Simulation summary

1. FeCoAl2 (I41/amd), Ni replacing Fe, x_Ni = 12.5%: GGA-PBEsol lattice constant a 5.661 Å, lattice constant c 11.33 Å, mean distance from the doped site to its 8 nearest neighbours 2.474 Å, change in volume per atom -0.077 %
2. Mg2PdGa8 (Cmmm), Pb substituting for Ga (site 1 of 3), 1 in 24: GGA-PBEsol lattice constant a 6.025 Å, lattice constant b 6.148 Å, lattice constant c 10.77 Å, mean distance from the doped site to its 12 nearest neighbours 3.146 Å, change in volume per atom 3.130 %
3. Mn2CoAl (F-43m), Ag replacing Mn (next to 4 Al and 4 Mn), x_Ag = 25%: r²SCAN lattice constant a 6.019 Å, mean distance from the doped site to its 8 nearest neighbours 2.628 Å, change in volume per atom 5.813 %
4. Fe3CoPd2Ni6 (Pm): r²SCAN lattice constant a 5.120 Å, lattice constant b 3.568 Å, lattice constant c 8.060 Å
5. HfTiBr6 (P-31m), Se replacing Br, x_Se = 5.56%: r2SCAN+D3(BJ) lattice constant a 6.652 Å, lattice constant c 6.253 Å, mean distance from the doped site to its 2 nearest neighbours 2.476 Å, change in volume per atom 0.924 %
6. PtAg8 (I4/mmm), Pd replacing Ag (next to 10 Ag and 2 Pt), substituted fraction x = 1/24: r²SCAN lattice constant a 8.619 Å, lattice constant c 4.087 Å, mean distance from the doped site to its 12 nearest neighbours 2.864 Å, change in volume per atom -0.603 %
7. Ta2VMoC2 (P3m1), W replacing vanadium, substituted fraction x = 1/4: r²SCAN lattice constant a 3.060 Å, lattice constant c 9.497 Å, mean distance from the doped site to its 3 nearest neighbours 2.107 Å, change in volume per atom 0.714 %
8. β-InSe (P63/mmc), B replacing Se, substituted fraction x = 1/16: r2SCAN+rVV10 lattice constant a 4.015 Å, lattice constant c 16.82 Å, mean distance from the doped site to its 3 nearest neighbours 2.272 Å, change in volume per atom -1.184 %
9. SnH2F2 (P21), Ga replacing Sn, substituted fraction x = 1/6: rVV10 lattice constant a 5.180 Å, lattice constant b 5.151 Å, lattice constant c 5.751 Å, mean distance from the doped site to its 4 nearest neighbours 2.004 Å, change in volume per atom -1.194 %
10. BaSi2 (P4332), La substituting for Ba, 1 in 8: r²SCAN lattice constant a 6.701 Å, mean distance from the doped site to its 8 nearest neighbours 3.294 Å, change in volume per atom -1.587 %
11. Mg2Cd3Te5 (Cm), Mn replacing Cd (site 1 of 3), substituted fraction x = 1/9: r²SCAN lattice constant a 15.26 Å, lattice constant b 4.606 Å, lattice constant c 11.26 Å, mean distance from the doped site to its 4 nearest neighbours 2.748 Å, change in volume per atom -0.728 %
12. Ba2Sr3Al5Sn (P-6m2), Cd substituting for Al (3-fold site), 1 in 20: r²SCAN lattice constant a 5.934 Å, lattice constant c 10.96 Å, mean distance from the doped site to its 3 nearest neighbours 2.787 Å, change in volume per atom 0.456 %